DFT results

We ran DFT-PBEsol on the (101) surface of Ag4CuZn5 (space group P4/mmm) (11.5 Å film) and found that its electron work function is 4.36 eV.
When a (001) slab of zirconium iridium silicide ZrIr2Si (space group Cmcm) (13.8 Å thick film) is calculated with v2-sregTM, the electron work function is 4.51 eV.
We ran HSE12s on a (10-11) slab of intermetallic VMo6 (space group R-3m) (3.7 Å thick film) and found that its electron work function is 3.95 eV.
When a (100) slab of intermetallic Ti2Ni2CuAl5 (space group P4/mbm) (17.4 Å thick film) is calculated with DFT-PBEsol, the electron work function is 4.39 eV.
When a (001) slab of epsilon-SnCu3 (space group Pmmn) (9.6 Å thick film) is calculated with vdW-DF2, the electron work function is 4.58 eV.
When a (010) slab of intermetallic RhCu5Al6 (space group Cmmm) (6.3 Å thick film) is calculated with DFT-PBEsol (remark: doubtful), the electron work function is 4.65 eV.
We ran BEEF-vdW on a (001) slab of La3PAs2 (space group Immm) (19.3 Å thick film) and found that its electron work function is 3.77 eV.
Experimentally, HoB12 (phase not stated) has a work function of 4.43 eV (compact sample, effective value at 1900 K, thermionic emission). We ran PBEsol+U on the (001) surface of HoB12 (space group Fm-3m) (7.4 Å film) and found that its electron work function is 5.27 eV.
When a (001) slab of hafnium molybdenum carbide Hf2Mo2C3 (space group C2/m) (15.6 Å thick film) is calculated with rev-vdW-DF2, the electron work function is 3.82 eV.
We ran DFT-HSE06 on the (10-10) surface of Mg2Pd3Sn (space group P-3m1) (7.8 Å film) and found that its electron work function is 3.84 eV.
When a (10-10) slab of intermetallic NiAuSn6 (space group R-3) (5.5 Å thick film) is calculated with DFT-r2SCAN, the electron work function is 4.33 eV.
When the (10-10) surface of Hf3IrAu2Al3 (space group P-62m) (17.3 Å film) is calculated with SG4, the electron work function is 3.59 eV.
When a (10-10) slab of zirconium copper arsenide Zr6CuAs2 (space group P-62m) (12.8 Å thick film) is calculated with r2SCAN+SOC, the electron work function is 3.66 eV.
We ran DFT-HSE06 on a (001) slab of intermetallic PdCuSn (space group I4/mmm) (13.5 Å thick film) and found that its electron work function is 4.61 eV.
When the (11-20) surface of HfIrGe (space group P63mc) (10.6 Å film) is calculated with optB88-vdW (remark: doubtful: the cells may differ in a second way, such as a distortion that only some of them made, so their differences needn't come from the stated change), the electron work function is 4.31 eV.
We ran HISS+SOC on a (110) slab of intermetallic TiIrZn2 (space group F-43m) (12.9 Å thick film) (remark: doubtful: the cells may differ in a second way, such as a distortion that only some of them made, so their differences needn't come from the stated change) and found that its electron work function is 4.48 eV.
We ran DFT-HSE06 on a (010) film of YPtAg (about 14 Å thick (on the ordered crystal's own axes), with Lu for the outermost Y) and found that its electron work function is 2.86 eV.
Experimentally, Cu3Ge (ε1, orthorhombic, Pmmn) has a work function of 4.47 eV (film, epitaxial on c-plane sapphire, average, calibrated against HOPG, KPFM). We ran DFT-PBEsol on a (311) slab of copper germanide Cu3Ge (space group Pm-3m) (5.5 Å thick film) and found that its electron work function is 4.54 eV.
When a (110) slab of intermetallic Ta2AuAl (space group P4/mmm) (8.1 Å thick film) is calculated with r2SCAN+rVV10, the electron work function is 4.12 eV.
We ran DFT-HSE06 on a (100) slab of intermetallic YRuZn2 (space group I4/mmm) (4.0 Å thick film) and found that its electron work function is 2.61 eV.
When a (110)-oriented film of intermetallic Ta3Ag2 (≈7-Å-thick layer) is calculated with DFT-PBEsol, the electron work function is 4.64 eV.
When a (100) film of KAgF5 (about 13 Å thick (on the ordered crystal's own axes), with Cl for the outermost F) is calculated with DFT-PBEsol, the electron work function is 8.04 eV.
We ran DFT-PBEsol on a (001) slab of intermetallic Mg4Co (space group C2/c) (3.9 Å thick film) and found that its electron work function is 3.49 eV.
We ran DFT-PBEsol on the (11-20) surface of Mn2FeCo (space group R3m) (7.3 Å film) (remark: doubtful) and found that its electron work function is 4.14 eV.
In the lab, Al3Zr (phase not stated) shows a work function of 3.31 eV (1400 K, approximate). We ran DFT-r2SCAN on a (100) slab of D023 Al3Zr (space group I4/mmm) (6.0 Å thick film) and found that its electron work function is 4.38 eV.
When a (110)-oriented film of intermetallic Y2PtIn (ca. 10 Å thick, in the ordered crystal's own setting, outermost In sites occupied by Cd) is calculated with DFT-PBEsol, the electron work function is 3.36 eV.
When a (11-20) slab of intermetallic RuCo2Ag (space group P3m1) (3.9 Å thick film) is calculated with DFT (LDA), the electron work function is 4.32 eV.
When the (10-10) surface of Sr2Cu3Al6 (space group P-62m) (6.7 Å film) is calculated with rev-vdW-DF2, the electron work function is 3.45 eV.
We ran AM05 on a (110) slab of intermetallic HfTiCu (space group I4mm) (6.4 Å thick film) and found that its electron work function is 3.31 eV.
We ran DFT-r2SCAN on a (100) slab of intermetallic Ru3RhAl4 (space group I4/mmm) (10.5 Å thick film) and found that its electron work function is 4.78 eV.
When a (001) slab of intermetallic Ti4W (space group P21/m) (6.9 Å thick film) is calculated with r2SCAN+SOC, the electron work function is 3.28 eV.
We ran DFT-HSE06 on a (010) slab of intermetallic Mg2NiGa3 (space group Cmcm) (4.2 Å thick film) and found that its electron work function is 3.89 eV.